Calculated properties

Formula & Symmetry & Theory & Remark & Top optical phonon [cm-1] \\
\hline
1T-vanadium(IV) telluride & P$\bar{3}$m1 & PBE+D3(BJ) & without LO-TO splitting & 291 \\